Simulation summary

VW$_{4}$Sb (P4/nmm) was studied in r2SCAN, where its maximum local moment m$_{max}$ equals 1.14 μB, its magnetization equals 0.00 T, its magnitude of the spin polarisation of the Fermi-level density of states equals 0.00 % and its energy of the lowest non-ferromagnetic order relative to the ferromagnetic state equals -10 meV per magnetic atom.
Within r²SCAN+U, Ca$_{7}$Cu$_{8}$NiO$_{16}$ (Amm2) is found to have a maximum local moment m$_{max}$ of 1.69 μB and an energy of the lowest non-ferromagnetic order relative to the ferromagnetic state of -64 meV per magnetic atom.